First-principles data

Within scalar-relativistic Hartree-Fock, an isolated pair of neutral Ne and Pb atoms (lowest electronic state found, spin-unrestricted) (remark: unlike r2SCAN's) is found to have a net number of unpaired spins (0.25 Å apart) of 4.
W_i in tetragonal HfO2 was studied in DD-RSH-CAM (remark: this charge state isn't settled), where its distance from the W atom to its nearest neighbour, O (charge +6) equals 1.85 Å, its distance from the W atom to its nearest neighbour, O (charge +4) equals 2.06 Å and its distance from the W atom to its nearest neighbour, O (charge +2) equals 2.11 Å.
an isolated system of one neutral aluminum atom and one neutral technetium atom (energies in the center-of-mass system, classical scattering by the repulsive branch of the lowest state identified) was studied in scalar-relativistic LDA (remark: not checked against measurements), where its momentum-transfer cross section (at 100 eV) equals 3.59 Å², its momentum-transfer cross section (at 300 eV) equals 2.16 Å², its momentum-transfer cross section (at 1000 eV) equals 1.06 Å² and its momentum-transfer cross section (at 3000 eV) equals 0.505 Å².
Sc(cyclo[C(CH2)CHCHCHCH]) adsorbed on Al/Sc-terminated Al3Sc(111) precovered with 12.1 N per nm² (surface cell area 1.16 nm²) was studied in rev-vdW-DF2 (remark: the surface itself rearranges; the layer rearranges into a lower form than its reference; may include a further rebuilding of the surface), where its shortest bond from adsorbate Sc to surface Al equals 2.88 Å, its shortest bond from adsorbate Sc to surface Sc equals 3.27 Å, its shortest bond from adsorbate C to surface Al equals 2.02 Å, its longest Sc-C bond length within the adsorbate equals 2.64 Å and its longest C-C bond length within the adsorbate equals 1.50 Å.
Within r2SCAN+rVV10, the band of the Si-O stretch of OH bonded to Si (mixed with the motion of the slab's own bonds; bend of OH bonded to Si; one mode per cell) at the reacting site after the step O-H* + Si2Cl6 → O-Si(SiCl3)Cl2* + HCl (SiCl3 = trichlorosilyl) on a-SiO2 surface at a coverage of 4.1 OH/nm² (cell area 1.5 nm²) (remark: one small patch, and a learned potential made the glass; the product may have lower forms; less sure, as it couples to atoms that were held) is found to have a share of the named motion in the band of 40 %.
Within DFT-r2SCAN, Tc on C's site in C (space group Fd-3m) (in its lowest form at each charge) is found to have an isotropic principal value of the elastic dipole (positive if it expands the crystal) (charge +1, Fermi level at the valence band top) of 38.2 eV.
Within rev-vdW-DF2, RhCp(CO)2 adsorbed on Rh(111) precovered with 12.7 H per nm² (surface cell area 1.57 nm²) is found to have a shortest bond from adsorbate Rh to surface Rh of 2.70 Å, a shortest bond from adsorbate C to surface Rh of 1.95 Å, a longest Rh-C bond length within the adsorbate of 2.33 Å, a longest C-C bond length within the adsorbate of 1.44 Å and a C-O bond length within the adsorbate of 1.18 Å.
Within ωB97M-V/SMD//B3LYP-D4 with 12 explicit outer waters, the dissociation of [WO2(OH)2(H2O)2] into [WO3(OH)]⁻, H⁺ and 2 H2O in water (remark: this method missed its lab check; the method's mean absolute error on like measurements is 1.6 log units) is found to have a pKa at 25 °C of 4.8 and a standard Gibbs energy of reaction at 25 °C of 27.5 kJ/mol.
Within ωB97M-V//r2SCAN+rVV10, N/α-Al2O3(0001) (bare surface) (adsorbate surface density 0.73 × 10¹⁸ m⁻²) (remark: not checked against measurements) is found to have an adsorption energy (negative if bound) of -0.88 eV and an adsorption energy (against half a free N2 molecule) of 4.13 eV.
rhombohedral InGaZnO4 (R3m) with Ta substituting for 11.1% of the Ga (1.4×10²¹ dopants per cm³) (crystal with separate Ga and Zn layers, neutral dopants in a periodic supercell, undoped r2SCAN lattice parameters, without SOC) was studied in TASK on r2SCAN geometries (remark: not checked against measurements), where its Fermi level above the conduction band edge (undoped host with as many electrons in jellium) equals 1.814 eV.
Within r2SCAN+rVV10, the band of the antisymmetric Si-H stretch of SiH3 bonded to Si (2 modes per cell) at the reacting site before the step Si2H5* → SiH* + SiH4(g) (at two bonded surface atoms (Si-Si2H5 and Si-H)) on Si(110) covered with hydrogen except at the reacting site (cell area 1.3 nm²) (remark: not checked against measurements; this method's intensities are noisy on Si and Ge, and weak ones by twofold or more) is found to have an infrared intensity (per cell, field normal to the surface) of 33 km/mol.
an isolated system of one neutral hydrogen atom and one neutral bromine atom (lowest state found, referenced to the free atoms) was studied in scalar-relativistic MP2 (remark: not checked against measurements), where its interaction energy (0.6 Å apart) equals 47.47 eV, its interaction energy (0.7 Å apart) equals 26.06 eV, its interaction energy (0.8 Å apart) equals 13.15 eV, its interaction energy (0.9 Å apart) equals 5.408 eV, its interaction energy (1 Å apart) equals 0.838 eV and its interaction energy (1.1 Å apart) equals -1.774 eV.
gaseous PH2(NCO) (name: (isocyanato)phosphine) was studied in ωB97M-V//ωB97X-D3(BJ), where its P 3p share of the extra electron's orbital in the fragmented anion equals 72 %, its N 2p share of the extra electron's orbital in the fragmented anion equals 13 %, its O 2p share of the extra electron's orbital in the fragmented anion equals 6 % and its root-mean-square radius of the extra electron's orbital in the fragmented anion equals 2.0 Å.
the gas-phase reaction Al(N(CH3)2)2Cl → AlH(N(CH3)2)Cl + CH3NCH2 was studied in PBE0-D3(BJ) (remark: the same calculation in ωB97M-V missed its lab check on main-group barriers; the saddle lies below the separated products), where its activation enthalpy at 298 K (one step) equals 168.8 kJ/mol and its activation entropy at 298 K and 1 bar (one step) equals 7 J/(mol K).
An In atom (bonded to 5 O; 2.63 Å from the defect) at interstitial H (charge +1; as a hydroxyl; nearest metals Zn at 2.5 Å, In at 2.6 Å, In at 2.6 Å, In at 2.7 Å and Ga at 2.9 Å) in low-density a-InGaZnO4 (ρ = 5.53 g/cm³) was studied in LAK on r2SCAN geometries (remark: such values missed their lab check, which had only other elements; a learned potential made the glass), where its quadrupole coupling C_Q of ¹¹⁵In equals 338 MHz.
An ordered monolayer of the phosphonic acid C8H19O3P (R-PO(OH)2 → RPO3H* + H*, R = octyl, H* on a surface anion) on bare wurtzite ZnO(10-10) was studied in optB88-vdW on rev-vdW-DF2 geometries (remark: not checked against measurements; a small difference, which magnifies errors; at one density or more, a proton has passed between the heads, so the equation gives their average form), where its reaction energy per added molecule (on going from 2.98 to 3.98 per nm², negative if favourable) equals -3.0 eV.